Simulation summary

Crystal  Space group  Functional  Remark  Hole mobility within the (001) plane at 300 K [cm2/V·s]  μh along c at 300 K [cm2/V·s]  300 K mobility of holes in the loading direction [cm2/V·s]  Average μh normal to the stress axis at 300 K [cm2/V·s]
tetragonal BPSi2  No. 122  PBEsol on HSE06 bands+SOC  doubtful  661.8  724.7  661.8  693.2